Formula & Theory & Interfacial energy [J/m²] \\
\hline
film of Sc3CoC4 on AlGaN2(000-1) & r2SCAN & -0.09 \\
Sc5Si3 on GaSb(110) & r2SCAN & -0.07 \\
ScCu2Ga on AlGaAs2(110) & r2SCAN & 0.08 \\
film of Ti on CdZnTe2(001) & r2SCAN & 0.14 \\
film of Lu3Si5 on Si(111), with interfacial Te & r2SCAN & 0.70 \\
TaC on 6H-SiC(0001) & r2SCAN & 1.89 \\
film of Ba on AlGaN2(10-10) & r2SCAN & 0.66 \\
NiZn on 4H-SiC(000-1) & r2SCAN & 1.32 \\
WP2 on AlN(10-10) & r2SCAN & 1.89 \\
film of CaSi on AlGaAs2(110) & r2SCAN & -0.83 \\
film of V3Pd on Si(110) & r2SCAN & -0.11 \\
film of NbNi3 on AlGaN2(000-1) & r2SCAN & 2.13 \\
Lu on AlGaSb2(001) & r2SCAN & -1.71 \\
film of LaCu2 on ZnO(10-10) & r2SCAN & -3.03 \\
film of Rh on ZnO(10-10) & r2SCAN & 2.03 \\
film of CoSn2 on AlN(10-10) & r2SCAN & 2.03 \\
RhGa on BAs(110) & r2SCAN & 1.38 \\
Ir2P on ZnO(0001) & r2SCAN & 0.85 \\
C49-TiSi2 on Si(111), with segregated Y & r2SCAN & 0.91 \\
RuO2 on GaP(001) & r2SCAN & -1.42 \\
film of HfIr3 on InGaAs2(001) & r2SCAN & 0.79 \\
film of TaB2 on β-Ga2O3(001) & r2SCAN & 1.35 \\
film of Ba on BeTe(110) & r2SCAN & -2.77 \\
film of ZrN on 4H-SiC(000-1) & r2SCAN & 1.08 \\
RhSn2 on ZnTe(110) & r2SCAN & 0.84 \\
film of ScSi on ZnS(001) & r2SCAN & -0.95 \\
Re on BeTe(001) & r2SCAN & 1.97 \\
film of TiRh3 on InP(100) & r2SCAN & -0.22 \\
film of VPt2 on ZnO(10-10) & r2SCAN & 1.35 \\
film of ZrSi2 on Ga2AsSb(001) & r2SCAN & 0.00 \\
film of Zr3Si2 on Si(111), with interfacial Be & r2SCAN & 0.68 \\
film of Nb3Ga2 on Ge(110) & r2SCAN & 1.03 \\